DFT results

HISS run on VNbO4 (C2/m), (001) surface, 6.2 Å film finished: magnetic moment per atom = 0.33 Bohr magnetons per atom
DFT (PBEsol) run on La₂CoAg (P2₁/m) (remark: without LO-TO splitting) finished: top zone-centre optical mode = 145 cm-1